Simulation summary

L12 MnPt₃ (Pm3̄m, No. 221) was studied in PET-OMat-S (machine-learned potential), where its shear modulus (VRH average) equals 74.18 GPa, its E_Hill equals 196.8 GPa, its stiffness matrix element C11 equals 254.7 GPa, its stiffness matrix element C12 equals 156.4 GPa, its stiffness matrix element C44 equals 97.71 GPa and its VRH Poisson's ratio equals 0.327. NbWS₃Te (P3m1, No. 156) was studied in LDA, where its density of states within about 0.2 eV of the Fermi energy equals 0.447 states/eV per atom. PtCuAl₂ (P4/mmm, No. 123) was studied in PBEsol, where its atomic volume equals 13.6 Å³ per atom. antifluorite Mg2Ge (Fm-3m) was studied in PW91, where its wavenumber of the lowest-lying optical phonon at the Brillouin zone centre (negative if imaginary) equals 208.6 cm^-1.